1. SiN(C(CH3)(NCH3))(CH3)/Si-terminated NiSi2(111): RPBE//rev-vdW-DF2 (remark: the same calculation in rev-vdW-DF2 missed its lab check) E_f (vs. CH4(g), NH3(g), SiH4(g), H2(g)) 5.21 eV
2. amorphous Ta2O5 with 4.7 OH per nm², reaction O-H* + MoCl5 → O-MoCl4* + HCl at a full inhibitor layer of butylphosphonic acid (bound by BuPO3H2 + OH* → PC4H10O3* + H2O; 4.7 per nm²), less one molecule per cell,, 1.27 nm² cell, gas at 10 Pa: transition-state theory on rev-vdW-DF2//r²SCAN+rVV10 (remark: not checked against measurements; from a constrained structure, not a true saddle; one patch of a glass that a learned potential made; other bonds change too; the reference layer relaxed to a lower form; the separated products may be too high; the slab has a lower form; with estimated vibrations) log10(r_net / s⁻¹) per site at 250 °C, competing reactions neglected -14.8, log10(r_net / s⁻¹) per site at 400 °C, competing reactions neglected -11.6, log10(r_net / s⁻¹) per site at 550 °C, competing reactions neglected -9.5
3. gaseous Sb(NHMe)3: PBE0-D3(BJ) electric dipole moment 0.54 D, orbital energy of the HOMO -6.11 eV, theoretical E_gap (HOMO-LUMO) 5.67 eV, ZPE 424.9 kJ mol⁻¹, S°(298 K) 446 J/(mol K), strongest IR band position (harmonic) 2988 1/cm
4. gaseous TaF5(py), name: pentafluoro(pyridine)tantalum: ωB97X-D3(BJ) largest F–Ta–N bond angle 180 °